{"formula": "freestanding Hf0.5Zr0.5O2 membrane with (111) faces and 5 cation layers, derived from the polar oIII polymorph (Pca2_1)", "case": "2 × (F⁻ adsorbate on the positive side, substitutional F at an O site on the negative side) per 45 Å² cell, Hf and Zr occupying alternate planes, polar along c", "xc": "r²SCAN on r²SCAN+rVV10 geometries", "remark": "not checked against measurements; includes the effect of the field from its faces' net charge; it may have no barrier to the lower form; only metastable", "surface excess energy per unit area, averaged over the top and bottom surfaces and referenced to the crystal and free HF and H2O at 0 K [J m⁻²]": 0.477, "excess energy over the bulk monoclinic (P21/c) polymorph and free HF and H2O molecules at 0 K [meV per cation]": 189.8, "formation energy per surface charge pair from the bare film and HF, with H2O as byproduct (negative values are favorable) [eV]": -2.653}
{"formula": "the reaction MoH2Cp2* → MoH2(cyclo[CCHCHCHCH])(Cp)* + H* on Mo(110) precovered with 11.4 H per nm²", "case": "1.75 nm² cell", "xc": "r²SCAN+rVV10//rev-vdW-DF2", "remark": "the same calculation in rev-vdW-DF2 missed its lab check on clean surfaces' barriers; an adsorbed state may be short-lived; the barrier may be far too high, as the path may not begin at the reactant's lowest pose", "activation barrier relative to the adsorbed reactant [eV]": 1.01}
{"formula": "InGaZnO4 (amorphous)", "case": "O atom (bonded to 4 Zn; 2.97 Å from the defect) at an O vacancy holding one H (charge +1; as H on metal; the missing O was bonded to 1 In, 1 Ga and 1 Zn; nearest metals Ga at 2.0 Å, Zn at 2.0 Å, In at 2.5 Å, Zn at 3.2 Å and In at 3.4 Å)", "xc": "HSE06 on r²SCAN geometries", "remark": "such values missed their lab check; a learned potential made the glass", "nuclear quadrupole coupling constant C_Q of ¹⁷O [MHz]": 1.95}
{"formula": "chromium-doped HfO2 in the polar Pca2_1 phase, Cr on 6.25% of cation sites with compensating V_O on 1.56% of O sites", "case": "zero external stress, random alloy modelled by one Hf30Cr2O63 SQS", "xc": "GGA-PBEsol", "remark": "not checked against measurements", "mean electronic dielectric constant": 5.23}
{"formula": "the aqueous reaction HF + SiF(SiH3)3 → SiF2(SiH3)2 + SiH4", "case": "undissociated molecules at 1 mol/L in pure water, no explicit solvent", "xc": "r²SCAN-D4/SMD//B3LYP-D4", "remark": "checked against only a few measurements; the continuum hydrates HF too weakly", "G(products) − G(reactants) at 25 °C [kJ/mol]": -123.8}
{"formula": "C16 NiZr2", "case": "r2SCAN-relaxed structure", "xc": "r²SCAN with spin–orbit coupling + Boltzmann transport with a constant relaxation time", "remark": "the same calculation in r2SCAN missed its lab check on Hall coefficients for a constant mean free path; the mean Hall coefficient's sign depends on the scattering that is assumed", "low-field Hall coefficient R0 for H ∥ a at T = 295 K [×10⁻¹⁰ m³/C]": 1.62, "ordinary Hall coefficient R0 in the low-field limit (T = 295 K, H ∥ c, negative for electrons) [×10⁻¹⁰ m³/C]": -4.12, "direction-averaged ordinary low-field Hall coefficient RH at 295 K (negative for electrons) [×10⁻¹⁰ m³/C]": -0.290}
{"formula": "interstitial H near the interface of amorphous Al2O3 on β-Ga2O3(-201)", "case": "1.1 Å into the amorphous Al2O3 from interface 2, bonded to 1 O at charge +1, bonded to 1 Ga at charge -1", "xc": "HSE", "remark": "one site in one model; a metastable level; the H stays a proton, with its electrons on the stack's own atoms; this method missed its lab check", "charge transition level (CTL) 0/-1 with the β-Ga2O3 VBM set to zero [eV]": 2.60, "transition level below conduction band of β-Ga2O3 (0/-1) [eV]": 1.59, "(0/-1) charge transition level above the a-Al2O3 VBM [eV]": 1.89, "thermodynamic transition level (0/-1), energy below the conduction band minimum of amorphous Al2O3 [eV]": 3.55}
{"formula": "TaN", "sg": "P-6m2", "case": "Ni substitutional on Ta", "xc": "r²SCAN", "remark": "not checked against measurements", "defect formation energy of dissolved Ni, chemical potentials fixed by bulk Ni and bulk Ta [eV]": 3.66}
{"formula": "AlSb", "case": "B substitutional on Al, charge state 0, 1×10²⁰ defects per cm³", "xc": "HSE06 (partly with r²SCAN force constants) + T-matrix and Boltzmann transport", "remark": "the same calculation in r2SCAN missed its lab check", "relative reduction in κph (300 K) [%]": 46, "1/κ_defective − 1/κ_pristine at 300 K [m K/kW]": 13}
{"formula": "gas-phase reaction [Ag(NMe2)]2 → 2 Ag(NMe2)", "xc": "CCSD(T)//PBE0-D3(BJ)", "remark": "not checked against measurements", "dissociation enthalpy (T = 298 K) [kJ/mol]": 199.2}
{"formula": "Si2 adsorbed at the (011) face of PtSi with Si termination (axis convention b < a < c)", "xc": "r²SCAN+rVV10//rev-vdW-DF2", "remark": "the same calculation in rev-vdW-DF2 missed its lab check", "formation energy relative to SiH4(g) and H2(g) [eV]": -0.03}
{"formula": "Ru", "sg": "P63/mmc", "case": "Ca solute atom at an Ru lattice site near the I1 SF on (0001)", "xc": "r²SCAN", "net atomic charge of Ca from Bader analysis, site nearest the fault plane [e]": 1.16, "nearest-neighbour distance of Ca at the site closest to the fault plane [Å]": 2.767, "calcium Bader net charge away from the fault (bulk-like site) [e]": 1.14, "shortest bond length of Ca in the bulk-like region away from the fault [Å]": 2.74, "relaxation volume at a bulk-like site far from the fault plane [Å3]": 8.0}
{"formula": "Sn in place of one Pd atom 3.9 Å below the Pd(100) surface", "xc": "r²SCAN+rVV10 on rescaled rev-vdW-DF2 geometries", "remark": "the same calculation in rev-vdW-DF2 missed its lab check on pure metals", "energy to substitute tin for palladium, with solid α-tin and solid palladium as reservoirs [eV]": -2.37}
{"formula": "4H-SiC", "sg": "P63mc", "case": "Er substitutional on C, lattice site of multiplicity 2 and Wyckoff letter a, bonded to 4 Si, bond lengths averaging 1.89 Å", "xc": "r²SCAN", "minimum Er–C interatomic distance in charge state +5 [Å]": 2.46, "displacement of Er from the lattice site in charge state +5 [Å]": 1.03, "minimum Er–C interatomic distance in charge state +4 [Å]": 2.46, "displacement of Er from the lattice site in charge state +4 [Å]": 1.03, "minimum Er–Si interatomic distance in charge state +3 [Å]": 2.33, "displacement of Er from the lattice site in charge state +3 [Å]": 1.02}
{"formula": "gaseous MoH(N(SiH3)2)(CO)5", "xc": "ωB97X-D3(BJ)", "magnitude of the dipole moment [D]": 2.38}
{"formula": "α-cristobalite SiO2(101) surface with 4.9 single silanol groups per nm²", "case": "O atom (in C9H17HfN2O3; bonded to H and O; donating an H bond to O) of the adsorbed product of the step O-Hf(C5H5)(NMe2)2* + O3 → O-Hf(C5H5)(NMe2)(NMeCH2-OOOH)* (earlier: HfCp(NMe2)3 binds at O-H and loses NMe2 as HNMe2), areal coverage of 0.61 per square nanometer", "xc": "r²SCAN+rVV10", "remark": "the product may have lower forms", "r(O-H) [Å]": 0.98, "O–O bond length [Å]": 1.44, "length of the hydrogen bond donated to oxygen, measured between H and the acceptor [Å]": 1.79, "vertical position with respect to the top non-H surface atom prior to adsorption [Å]": 2.0}
{"formula": "isolated Ru adatom on F-terminated Si(100)-(2×1) (one F per dimer atom)", "case": "surface reactions not excluded", "xc": "GGA-PBEsol", "remark": "the same calculation in r2SCAN+rVV10 missed its lab check; an atom lies within the surface; it reacts with the surface, and a lower structure may well be missing", "adatom adsorption energy vs. free atom, sign chosen so that positive means bound [eV]": 6.38}
{"formula": "Ni(iPr-amd)2 adsorbed on Al/Ni-terminated NiAl(110) precovered with 12.2 Al per nm²", "case": "1.64 nm² cell, iPr-amd: N,N'-diisopropylacetamidinate", "xc": "r²SCAN+rVV10//rev-vdW-DF2", "remark": "the same calculation in rev-vdW-DF2 missed its lab check on clean surfaces", "adsorption energy (negative values indicate binding) [eV]": -1.85}
{"formula": "MoF4 adsorbed on Mo/N-terminated β-Mo2N(001)", "xc": "rev-vdW-DF2", "remark": "this method missed its lab check on binding energies", "harmonic ΔG_ads at 200 °C, 10 Pa [eV]": -3.74, "harmonic ΔG_ads at 300 °C, 10 Pa [eV]": -3.41, "harmonic ΔG_ads at 400 °C, 10 Pa [eV]": -3.09}
{"formula": "SiI3 on Si-terminated CoSi2(111)", "xc": "rev-vdW-DF2", "remark": "some starts fell apart, so it may be short-lived", "nearest-neighbour I_ads–Si_surf distance [Å]": 3.09, "nearest-neighbour Si_ads–Co_surf distance [Å]": 2.22, "shortest Si(adsorbate)–Si(surface) bond length [Å]": 2.90, "length of the I–Si bond in the adsorbed state [Å]": 2.57}
{"formula": "monoclinic (P21/c) HfO2 with Se on 6.25% of the anion sites", "case": "unstrained Hf32O60Se4 supercell", "xc": "r²SCAN+rVV10", "remark": "not checked against measurements", "min(apc, bpc, cpc) [Å]": 5.233, "intermediate pseudocubic lattice parameter [Å]": 5.244, "pseudocubic long-axis length [Å]": 5.290}
{"formula": "bare Cu2O(111) surface", "case": "reaction Cu(hfac)* + H* (on O) → Cu vacancy holding 1 H + Cu(hfac)(g) at a top Cu atom (originally bonded to 1 O), simulation cell with a 1.24 nm² cross-section parallel to the surface", "xc": "HSE06-D3(BJ)//r²SCAN+rVV10", "remark": "not checked against measurements; its electronic state is in doubt", "etch product desorption energy [eV]": 3.96}
{"formula": "bare Co(0001)", "case": "surface Co atom (bonded to 9 Co, and to C and Pt of the adsorbate; 0.2 Å above the adsorbate-free surface's top heavy atom; one of 2 alike) beside reacted Pt(MeCp)Me3 (split into C7H10Pt (on Co) and 2 × CH3 (on Co)), coverage 1.19 per nm²", "xc": "PBEsol ΔSCF on r²SCAN+rVV10 geometries", "remark": "its lab check passed, but had no case like this; its calibration, in a metal, may not carry over; other products may be lower; about the mean of a spin-split line", "Co 2p3/2 core-level binding energy relative to EF (calibrated against one experimental peak) [eV]": 778.19}
{"formula": "acid dissociation [Al(NO3)(H2O)5]²⁺ ⇌ [Al(NO3)(OH)(H2O)4]⁺ + H⁺ in water", "case": "ligand, in any protonation state: nitrate", "xc": "ωB97M-V/C-PCM//B3LYP-D4 with no outer waters and a literature proton hydration energy", "remark": "the same calculation in ωB97M-V/SMD missed its lab check", "dissociation constant (pKa, 25 °C)": -7.0}
{"formula": "splitting of chemisorbed or physisorbed CH2CCH into CH2C* + CH* on aluminum-terminated θ-CuAl2(001)", "xc": "r²SCAN+rVV10//rev-vdW-DF2", "remark": "not checked against measurements", "energy change of the surface reaction, each species adsorbed on its own [eV]": 0.00}
{"formula": "H-terminated Ge(100)-(2×1) (one H per dimer atom)", "case": "etch step (*Ge)2(*GeH)GeF + HF(g) → (*Ge)2GeF2 + *GeH2 (HF breaking the Ge-Ge dimer bond), computational cell spanning 1.28 nm² in the surface plane", "xc": "HSE06-D3(BJ)//r²SCAN+rVV10", "remark": "r2SCAN+rVV10 missed its lab check on barriers", "activation energy from the adsorbed state [eV]": 1.49, "ΔE‡ measured from the separated reactants [eV]": 1.07, "energy barrier for the reverse reaction [eV]": 1.57}
{"formula": "AlN", "sg": "F-43m", "case": "Tl on Al's site at the intrinsic stacking fault on (111), charge 0, relative to its site in the bulk", "xc": "r²SCAN (VASP)", "remark": "not checked against measurements", "site energy at 0.3 Å from the fault center toward the cation face (hexagonal stacking) [eV]": 0.268, "segregation energy E_seg (negative if favourable) in locally hexagonal stacking, 2.2 Å from the fault centre on the anion-face side [eV]": 0.098, "E_seg (cubic stacking, 2.8 Å from the fault midplane toward the cation face) [eV]": 0.170, "site energy at 4.7 Å from the fault center toward the anion face (cubic stacking) [eV]": -0.003, "site energy at 12.3 Å from the fault center toward the anion face (cubic stacking) [eV]": -0.001}
{"formula": "a 3-atom Pt cluster on Cu(100)", "case": "unreacted with the surface", "xc": "RPBE", "remark": "the same calculation in r2SCAN+rVV10 missed its lab check", "energy of the heaped or upright form less the flat-lying form [eV]": 1.73}
{"formula": "gas-phase TS for protolytic formation of W(CH3O)Cl5 from WCl6 and CH3OH with release of HCl", "case": "singlet pathway", "xc": "ωB97X-V", "incipient H–Cl bond distance [Å]": 1.52, "H–Cl Mayer bond order (forming bond)": 0.55}
{"formula": "Ti5Si3", "sg": "P63/mcm", "case": "random vacancies on the Si sublattice, defect-to-lattice-site ratio 6.2:100, corresponding to 17% of the silicon positions", "xc": "GGA-PBEsol", "typical nearest-neighbor distance d(Si–Si) [Å]": 2.93, "typical separation of Si from its nearest Ti neighbour [Å]": 2.52, "typical nearest-neighbor distance d(Ti–Ti) [Å]": 2.93}
{"formula": "Rh(111) with a terrace F density of 1.0 per nm²", "case": "etch step *Rh + *F → RhF(g) (the Rh is an adatom, and takes F from the terrace), simulation cell with a 0.99 nm² cross-section parallel to the surface", "xc": "r²SCAN+rVV10", "remark": "not checked against measurements; r2SCAN+rVV10's magnetism here may be an artefact; the saddle may be that of another motion", "reaction barrier [eV]": 0.16, "reverse activation energy from the adsorbed products [eV]": 0.27}
{"formula": "the reaction Ir(CH2CHCH2)* → Ir(CH2CHCH)* + H* on Al/Ir-terminated IrAl(110)", "xc": "harmonic transition-state theory on r²SCAN+rVV10//rev-vdW-DF2", "remark": "the same calculation in rev-vdW-DF2 missed its lab check on barriers", "base-10 logarithm of the forward reaction rate constant in s⁻¹ at 200 °C": 6.2, "base-10 logarithm of the forward reaction rate constant in s⁻¹ at 300 °C": 7.3, "base-10 logarithm of the forward reaction rate constant in s⁻¹ at 400 °C": 8.1, "300 °C reverse rate constant per site at unit coverages, log10(k/s⁻¹)": 4.8}